DFT results

| Crystal | Space group | Case | experiment | Functional | Result |
|---|---|---|---|---|---|
| CO2 | P42/mnm, No. 136 | - | CO2 (solid, Pa-3): Young's modulus 13.12 GPa (80 K) | r²SCAN+D3(BJ) | polycrystalline shear modulus in the Voigt-Reuss-Hill approximation 4.68 GPa; Young's modulus (Voigt–Reuss–Hill average) 12.03 GPa; elastic constant C11 10.72 GPa; elastic constant C12 7.89 GPa; elastic constant C13 8.25 GPa |
| zirconium tungsten titanium carbide Zr2WTi2C5 | R3m, No. 160 | R3m atomic arrangement with 12% mixed pairs | - | PET-MAD-S 1.6 (machine-learned potential) | polycrystalline shear modulus in the Voigt-Reuss-Hill approximation 165.9 GPa; Young's modulus (Voigt–Reuss–Hill average) 404.6 GPa; highest phonon frequency at q = 0 for the cell used in the calculation 707.4 cm^-1; total energy with respect to the R-3m configuration with 0% unlike-atom pairs 2.890 meV per atom; Voigt-Reuss-Hill Poisson ratio ν_VRH 0.220; aggregate compressional wave velocity VP 7.768 km s⁻¹ |
| CaLaAg2Pb2 intermetallic | P-3m1, No. 164 | - | - | MACE-MPA-0 (machine-learned potential) | polycrystalline shear modulus in the Voigt-Reuss-Hill approximation 22.93 GPa; Young's modulus (Voigt–Reuss–Hill average) 57.43 GPa; elastic constant C11 89.02 GPa; elastic constant C12 35.22 GPa; elastic constant C13 21.44 GPa; elastic constant C33 42.87 GPa |
| Ba2Ag4InSn3 intermetallic | P-4m2, No. 115 | - | - | PET-OMAD-S (machine-learned potential) | polycrystalline shear modulus in the Voigt-Reuss-Hill approximation 17.43 GPa; Young's modulus (Voigt–Reuss–Hill average) 47.25 GPa; elastic constant C11 85.80 GPa; elastic constant C12 25.86 GPa; elastic constant C13 48.68 GPa; elastic constant C33 76.08 GPa |
| La4SbP2S | P2/m, No. 10 | - | - | PET-OMAD-S (machine-learned potential) | polycrystalline shear modulus in the Voigt-Reuss-Hill approximation 28.14 GPa; Young's modulus (Voigt–Reuss–Hill average) 74.44 GPa; Voigt-Reuss-Hill Poisson ratio ν_VRH 0.323; aggregate compressional wave velocity VP 4.349 km s⁻¹; shear sound speed (polycrystalline) 2.225 km s⁻¹; θD from the mean sound velocity 243.9 K |
| iron arsenide Fe3As | Pm-3n, No. 223 | - | - | MACE-MPA-0 (machine-learned potential) | polycrystalline shear modulus in the Voigt-Reuss-Hill approximation 56.27 GPa; Young's modulus (Voigt–Reuss–Hill average) 153.8 GPa; relative energy vs. the Pm-3m polymorph -24.36 meV per atom; Voigt-Reuss-Hill Poisson ratio ν_VRH 0.367; aggregate compressional wave velocity VP 5.684 km s⁻¹; shear sound speed (polycrystalline) 2.606 km s⁻¹ |
| LaAu5 | P6/mmm | on the lattice of PuAu5 | - | PET-OMat-S (machine-learned potential) | polycrystalline shear modulus in the Voigt-Reuss-Hill approximation 23.19 GPa; Young's modulus (Voigt–Reuss–Hill average) 65.31 GPa; elastic constant C11 170.2 GPa; elastic constant C12 110.6 GPa; elastic constant C13 85.18 GPa; elastic constant C33 164.2 GPa |
| RhCoNi2Cu2 intermetallic | Cm, No. 8 | - | - | MACE-MPA-0 (machine-learned potential) | polycrystalline shear modulus in the Voigt-Reuss-Hill approximation 70.87 GPa; Young's modulus (Voigt–Reuss–Hill average) 187.3 GPa; Voigt-Reuss-Hill Poisson ratio ν_VRH 0.322; aggregate compressional wave velocity VP 5.361 km s⁻¹; shear sound speed (polycrystalline) 2.749 km s⁻¹; θD from the mean sound velocity 400.5 K |